Simulation summary

| Compound | Space group | Theory | Rigidity modulus [GPa] | Young's modulus [GPa] |
|---|---|---|---|---|
| PbThTe3 | Fddd | r2SCAN | 12 | 30 |